First-principles data

cubic In$_4$Bi$_3$As [P$\bar{4}$3m, #215] by r2SCAN with spin-orbit coupling → E$_{inv}$ (r2SCAN, negative for inverted bands) -1.75 eV
rhombohedral Li$_8$PdO$_6$ [R$\bar{3}$, #148] by DFT-HSE06 → calculated lowest direct bandgap 3.51 eV, calculated E$_{gap}$ with SO coupling 3.52 eV